{"compound": "a-In-Zn-O (cation ratio In:Zn = 1:5)", "system": "O atom (of a hydroxyl; neighbours Zn at 2.04 Å (which has 5 O), In at 2.14 Å (5 O), Zn at 2.14 Å (4 O); H at 1.017 Å; 1.02 Å from the defect) at interstitial H (charge -1; as a hydroxyl; nearest metals Zn at 2.3 Å, Zn at 2.3 Å, In at 2.5 Å, Zn at 2.6 Å and Zn at 2.6 Å)", "method": "r2SCAN", "remark": "such values missed their lab check; a learned potential made the glass; it may ionize in a larger cell; metals trap two of the electrons, and in HSE06 such forms are almost never as stable as charge +1; includes a lasting rearrangement of the glass; the sign means little, as η is near 1", "oxygen-17 quadrupolar coupling C_Q [MHz]": -3.17, "quadrupolar asymmetry parameter ηQ": 0.85}
{"compound": "amorphous phase of InGaZnO4 (3 K/ps quench)", "system": "O atom (bonded to 1 In, 1 Ga and 1 Zn; 3.60 Å from the defect) at interstitial H (charge -1; as H on metal; nearest metals In at 1.9 Å, In at 2.0 Å, Ga at 2.7 Å, Ga at 2.8 Å and Zn at 3.0 Å)", "method": "r2SCAN", "remark": "such values missed their lab check; a learned potential made the glass; usually not the lowest form at this charge", "oxygen-17 quadrupolar coupling C_Q [MHz]": 5.72, "quadrupolar asymmetry parameter ηQ": 0.30}
{"compound": "non-crystalline In–Ga–Zn oxide with [In]:[Ga]:[Zn] = 4:1:1", "system": "O atom (bonded to 3 In; 2.56 Å from the defect) at interstitial H (charge +1; as a hydroxyl; nearest metals In at 2.7 Å, In at 2.7 Å, In at 2.8 Å, In at 3.0 Å and In at 3.1 Å)", "method": "HSE06 on r2SCAN geometries", "remark": "such values missed their lab check; a learned potential made the glass; the structure isn't a minimum in HSE06; includes a lasting rearrangement of the glass", "oxygen-17 quadrupolar coupling C_Q [MHz]": 5.22}
{"compound": "non-crystalline In–Ga–Zn oxide with [In]:[Ga]:[Zn] = 2:1:1", "system": "O atom (bonded to 2 In and 2 Zn at 2.00 to 2.18 Å), melt-quench model no. 5, without defects", "method": "r2SCAN with semicore states", "remark": "such values missed their lab check; a learned potential made the glass", "oxygen-17 quadrupolar coupling C_Q [MHz]": -2.62}
{"compound": "non-crystalline In–Ga–Zn oxide with [In]:[Ga]:[Zn] = 4:2:3", "system": "O atom (bonded to 2 In, 1 Ga and 1 Zn; 3.20 Å from the defect) at interstitial H (charge -1; as a hydroxyl; nearest metals Zn at 2.3 Å, Zn at 2.5 Å, Zn at 2.7 Å, In at 2.7 Å and In at 2.8 Å)", "method": "r2SCAN", "remark": "such values missed their lab check; a learned potential made the glass; it may ionize in a larger cell; metals trap two of the electrons, and in HSE06 such forms are almost never as stable as charge +1", "oxygen-17 quadrupolar coupling C_Q [MHz]": 2.72, "quadrupolar asymmetry parameter ηQ": 0.74}
{"compound": "amorphous In-Ga oxide (In:Ga = 3:1)", "system": "O atom (bonded to 3 In; 3.48 Å from the defect) at an O vacancy holding one H (charge +1; as H on metal; the missing O was bonded to 2 In and 1 Ga; nearest metals Ga at 1.8 Å, In at 2.6 Å, In at 2.6 Å, Ga at 2.9 Å and In at 3.6 Å)", "method": "r2SCAN", "remark": "such values missed their lab check; a learned potential made the glass", "oxygen-17 quadrupolar coupling C_Q [MHz]": 5.47, "quadrupolar asymmetry parameter ηQ": 0.54}
{"compound": "non-crystalline In–Ga–Zn oxide with [In]:[Ga]:[Zn] = 1:1:2", "system": "O atom (bonded to 1 In, 1 Ga and 1 Zn at 1.85 to 2.09 Å), melt-quench model no. 4, without defects", "method": "LAK on r2SCAN geometries", "remark": "such values missed their lab check; a learned potential made the glass", "oxygen-17 quadrupolar coupling C_Q [MHz]": 4.93}
{"compound": "non-crystalline In2O3", "system": "O atom (bonded to 3 In; 3.58 Å from the defect) at an O vacancy (charge 0; the missing O was bonded to 4 In; nearest metals In at 1.8 Å, In at 2.2 Å, In at 2.9 Å, In at 3.0 Å and In at 3.1 Å)", "method": "HSE06 on r2SCAN geometries", "remark": "such values missed their lab check; a learned potential made the glass; it may ionize in a larger cell; includes a lasting rearrangement of the glass; the sign means little, as η is near 1", "oxygen-17 quadrupolar coupling C_Q [MHz]": 3.40}
{"compound": "non-crystalline In–Ga–Zn oxide with [In]:[Ga]:[Zn] = 2:1:2", "system": "O atom (bonded to 1 Ga and 3 Zn at 1.90 to 2.13 Å), melt-quench model no. 3, without defects", "method": "LAK on r2SCAN geometries", "remark": "such values missed their lab check; a learned potential made the glass", "oxygen-17 quadrupolar coupling C_Q [MHz]": 1.89}
{"compound": "non-crystalline In–Ga–Zn oxide with [In]:[Ga]:[Zn] = 3:1:2", "system": "O atom (bonded to 1 In and 2 Zn; to 2 In and 2 Zn without the defect; 2.65 Å from the defect) at an O vacancy (charge +2; the missing O was bonded to 3 In and 1 Zn; nearest metals Zn at 1.9 Å, In at 2.3 Å, In at 2.4 Å, In at 2.6 Å and In at 3.4 Å)", "method": "HSE06 on r2SCAN geometries", "remark": "such values missed their lab check; a learned potential made the glass; includes a lasting rearrangement of the glass", "oxygen-17 quadrupolar coupling C_Q [MHz]": -3.68}
{"compound": "non-crystalline In–Ga–Zn oxide with [In]:[Ga]:[Zn] = 1:4:1", "system": "O atom (bonded to 2 Ga and 1 Zn; 3.03 Å from the defect) at interstitial H (charge +1; as a hydroxyl; nearest metals Ga at 2.4 Å, Ga at 2.6 Å, In at 2.6 Å, Ga at 2.8 Å and Ga at 2.9 Å)", "method": "HSE06 on r2SCAN geometries", "remark": "such values missed their lab check; a learned potential made the glass; includes a lasting rearrangement of the glass; the sign means little, as η is near 1", "oxygen-17 quadrupolar coupling C_Q [MHz]": 4.53}
{"compound": "non-crystalline Ga2O3", "system": "O atom (bonded to 3 Ga at 1.81 to 1.88 Å), melt-quench model no. 1, without defects", "method": "LAK on r2SCAN geometries", "remark": "such values missed their lab check; a learned potential made the glass", "oxygen-17 quadrupolar coupling C_Q [MHz]": 4.60}
{"compound": "a-In-Zn-O (cation ratio In:Zn = 2:1)", "system": "O atom (bonded to 4 In; 3.14 Å from the defect) at interstitial H (charge -1; as H on metal; nearest metals In at 1.8 Å, In at 2.1 Å, In at 2.7 Å, Zn at 3.1 Å and Zn at 3.4 Å)", "method": "LAK on r2SCAN geometries", "remark": "such values missed their lab check; a learned potential made the glass; usually not the lowest form at this charge", "oxygen-17 quadrupolar coupling C_Q [MHz]": -1.62}
{"compound": "non-crystalline In–Ga–Zn oxide with [In]:[Ga]:[Zn] = 10:1:1", "system": "O atom (bonded to 4 In; 3.90 Å from the defect) at an O vacancy holding two H (charge +2; as one H on metal and a hydroxyl; the missing O was bonded to 4 In; nearest metals In at 2.1 Å, In at 2.2 Å, In at 2.3 Å, In at 2.3 Å and In at 3.4 Å)", "method": "HSE06 on r2SCAN geometries", "remark": "such values missed their lab check; a learned potential made the glass; the sign means little, as η is near 1", "oxygen-17 quadrupolar coupling C_Q [MHz]": 2.86}